## AlN(10-10) surface with every topmost Al capped by one OH and every topmost N by one H, C atom (in C2H6In; bonded to 3 H and In; one of 2 alike) of the adsorbed product of the step O-H* + InMe3 → O-InMe2* + CH4, surface coverage 1.08 nm⁻²
HSE06 ΔSCF on r2SCAN+rVV10 geometries results
remark: not checked against measurements; the surface is metastable, as it has a lower form; the product may have lower forms
E<sub>B</sub>(C 1s) − E<sub>B</sub>(C 1s, C bonded to 3 H and In in gas-phase InMe3): -0.78 eV

## aminated m-HfO<sub>2</sub>(001) with 3.8 bridging NH<sub>2</sub>/nm² and 3.8 bridging OH/nm², C atom (bonded to H and 2 C; one of 3 alike) of intact adsorbed pyridine, surface coverage 0.95 nm⁻²
PBEsol ΔSCF on r2SCAN+rVV10 geometries results
remark: not checked against measurements; the surface is metastable, as it has a lower form; less sure, as electrons probably drifted into a level that the hole pulls down
core-level C 1s binding-energy shift relative to C bonded to H and 2 C in gaseous pyridine, a mean over 3 such atoms: -0.59 eV

## sapphire (aluminum oxide), complex formed by substitutional Zr on the Al site and substitutional C on the Al site, charge +2, atom: C with 3 O at 1.30 Å, part of the defect
PBEsol ΔSCF on r2SCAN geometries results
remark: such values missed their lab check; less sure, as charge may have moved towards the hole
C 1s core-level binding energy shift relative to substitutional C on the Al site in charge state +1: 0.32 eV

## anatase TiO<sub>2</sub>(001) hydroxylated to 4.7 terminal OH groups/nm², C atom (bonded to H, O and C) of intact adsorbed MeCHO, surface coverage 0.78 nm⁻²
r2SCAN ΔSCF on r2SCAN+rVV10 geometries results
remark: not checked against measurements; the real surface's full reconstruction is left out; at best metastable, as a reacted form is lower; less sure, as electrons probably drifted into a level that the hole pulls down
core-level C 1s binding-energy shift (relative to C bonded to H, O and C in gaseous MeCHO): -0.69 eV
final-state (screening) part of the C 1s shift (relative to C bonded to H, O and C in gaseous MeCHO): -2.08 eV

## (0001) face of beta-Si<sub>3</sub>N<sub>4</sub> bearing 6.0 OH and 6.0 NH species per square nanometre, C atom (in C12H33HfN4; bonded to 3 H and N; C-N 1.45 Å; one of 3 alike) of reacted Hf(NEtMe)4 (turned into C12H33HfN4 (with H from the slab, on O)), surface coverage 0.67 nm⁻²
PBEsol ΔSCF on r2SCAN+rVV10 geometries results
remark: not checked against measurements; the surface is metastable, as it has a lower form; other products may be lower
core-level C 1s binding-energy shift relative to C bonded to 3 H and N in gaseous Hf(NEtMe)4, a mean over 4 such atoms: 0.12 eV

## bare Cu(111), C atom (in C2H6N; bonded to 3 H and N; one of 4 alike) of the adsorbed product of the step Ti(NMe2)3* → Ti(NMe2)2* + NMe2* (earlier: Ti(NMe2)4 dissociates at its bond to NMe2), coverage 1.14 per nm²
r2SCAN ΔSCF on r2SCAN+rVV10 geometries results
remark: not checked against measurements; the product may have lower forms
core-level C 1s binding-energy shift (relative to C bonded to 3 H and N in gaseous Ti(NMe2)4, a mean over 8 such atoms, after adding the adsorbate-free surface's work function): -0.80 eV
initial-state part of the C 1s shift (relative to C bonded to 3 H and N in gaseous Ti(NMe2)4, a mean over 8 such atoms, after adding the adsorbate-free surface's work function): 1.40 eV
final-state (screening) part of the C 1s shift (relative to C bonded to 3 H and N in gaseous Ti(NMe2)4, a mean over 8 such atoms, after adding the adsorbate-free surface's work function): -2.20 eV

## 0.25 ML O(hcp)/Ru(0001)-(2×2), C atom (in a molecule with no bond to the surface; bonded to 3 H and Si; C-Si 1.87 Å) of intact adsorbed SiMe3(OEt), surface coverage 0.99 nm⁻²
r2SCAN ΔSCF on r2SCAN+rVV10 geometries results
remark: not checked against measurements
core-level C 1s binding-energy shift (relative to C bonded to 3 H and Si in gaseous SiMe3(OEt), 1.86 Å from its heavy neighbour, after adding the adsorbate-free surface's work function): -0.77 eV
initial-state part of the C 1s shift (relative to C bonded to 3 H and Si in gaseous SiMe3(OEt), 1.86 Å from its heavy neighbour, after adding the adsorbate-free surface's work function): 1.71 eV
final-state (screening) part of the C 1s shift (relative to C bonded to 3 H and Si in gaseous SiMe3(OEt), 1.86 Å from its heavy neighbour, after adding the adsorbate-free surface's work function): -2.48 eV

## pristine Al(111), C atom (bonded to 3 H and N; C-N 1.47 Å; one of 4 alike) of intact adsorbed Sn(NMe2)4, surface coverage 0.91 nm⁻²
RPBE ΔSCF on r2SCAN+rVV10 geometries results
remark: not checked against measurements; partly dissociated, with a bond stretched by over 18%; at best metastable, as a reacted form is lower
C 1s BE shift vs. C bonded to 3 H and N in Sn(NMe2)4(g) (WF of adsorbate-free surface added): -1.56 eV

## clean Ge(100)-p(2×2) surface with asymmetric dimers, C atom (in C5H5; bonded to H and 2 C; C-C 1.36 to 1.45 Å; one of 2 alike) of the adsorbed product of the step MgCp2 → Mg(C5H5)* + C5H5*, surface coverage 0.78 nm⁻²
PBEsol ΔSCF on r2SCAN+rVV10 geometries results
remark: not checked against measurements; the product may have lower forms
C 1s binding energy shift relative to C bonded to H, 2 C and Mg in gas-phase MgCp2: -1.22 eV

## hydroxylated monoclinic ZrO2(-111), with 4.5 bridging OH per nm², C atom (bonded to 2 H, N and C; one of 4 alike) of intact adsorbed Hf(NEtMe)4, coverage 0.75 per nm²
PBEsol ΔSCF on r2SCAN+rVV10 geometries results
remark: not checked against measurements; at best metastable, as a reacted form is lower; a bond of the surface opens
shift in C 1s core binding energy relative to carbon attached to 2 H, N and another C in Hf(NMeEt)4 gas: -1.15 eV

## pristine Ir(111), C atom (in C6H18N3Si; bonded to 3 H and N; C-N 1.48 Å; one of 5 alike) of reacted SiH(NMe2)3 (split into C6H18N3Si (on Ir) and H (on Ir)), surface coverage 0.98 nm⁻²
RPBE ΔSCF on r2SCAN+rVV10 geometries results
remark: not checked against measurements; other products may be lower
ΔBE(C 1s) vs. C bonded to 3 H and N in SiH(NMe2)3(g) (adsorbate-free surface work function added): -0.26 eV

## amorphous SiO<sub>2</sub> after drying, with 1.4 free OH/nm² and exposed, strained Si centers, C atom (bonded to 2 H and 2 C; one of 2 alike) of intact adsorbed butanal, surface coverage 0.69 nm⁻²
r2SCAN ΔSCF on r2SCAN+rVV10 geometries results
remark: not checked against measurements; one small patch, and a learned potential made the glass; the surface is metastable, as it has a lower form; at best metastable, as a reacted form is lower
core-level C 1s binding-energy shift (relative to C bonded to 2 H and 2 C in gaseous butanal, a mean over 2 such atoms): 0.90 eV
initial-state part of the C 1s shift (relative to C bonded to 2 H and 2 C in gaseous butanal, a mean over 2 such atoms): 1.72 eV
final-state (screening) part of the C 1s shift (relative to C bonded to 2 H and 2 C in gaseous butanal, a mean over 2 such atoms): -0.82 eV

## bare 4H-SiC(11-20), C atom (in C2H5; bonded to 2 H and C, and to Si of the surface) of reacted ZnEt2 (split into C2H5Zn (on C and Si) and C2H5 (on Si)), surface coverage 0.93 nm⁻²
HSE06 ΔSCF on r2SCAN+rVV10 geometries results
remark: not checked against measurements; other products may be lower
ΔBE(C 1s) relative to C bonded to 2 H, C and Zn in gaseous ZnEt2: -0.43 eV

## clean NiSi(010) surface (indexed in Pnma with b as the shortest axis), C atom (bonded to 3 H and Al; one of 2 alike) of intact adsorbed AlHMe2, surface coverage 0.89 nm⁻²
RPBE ΔSCF on r2SCAN+rVV10 geometries results
remark: not checked against measurements; the thin slab distorts; the surface is metastable, as it has a lower form; partly dissociated, with a bond stretched by over 18%; at best metastable, as a reacted form is lower
core-level C 1s binding-energy shift (relative to C bonded to 3 H and Al in gaseous AlHMe2, after adding the adsorbate-free surface's work function): -1.83 eV

## bare β-Ga2O3(010), C atom (bonded to 3 H and C) of intact adsorbed EtSH, coverage 0.73 per nm²
HSE06 ΔSCF on r2SCAN+rVV10 geometries results
remark: not checked against measurements; the surface is metastable, as it has a lower form; at best metastable, as a reacted form is lower
C 1s core-level shift vs. C bonded to 3 H and C in gaseous EtSH: 0.07 eV

## 4H-SiC slab with SiO<sub>2</sub>-covered polar surfaces, C atom (bonded to 3 Si at 1.77 to 1.78 Å; 2.1 Å from the defect's centre; 5.7 Å into the 4H-SiC from the interface at the C face (000-1) of 4H-SiC) (the lower in binding energy of 2 such) at a Si vacancy (charge -3; spin moment 1 μB; 6.4 Å into the 4H-SiC from the interface at the C face (000-1) of 4H-SiC) in a stack
HSE06 ΔSCF results
remark: atoms' shifts narrowly missed their lab check; one small model of the interface; the mean of any spin-split line
ΔE<sub>B</sub>(C 1s) relative to the same atom in the defect-free system: -3.10 eV